First-principles data

formula; symmetry; theory; result
HgNa2SSe3Si; Cm, no. 8; DFT (PBEsol); E_form -0.68 eV atom⁻¹
MoPd; Pm-3m, no. 221; optB88-vdW; "electronic DOS in a window of about ±0.2 eV centered on the Fermi energy 1.736 states/eV per atom; mean carrier speed at the Fermi energy 3.375 10⁵ m/s"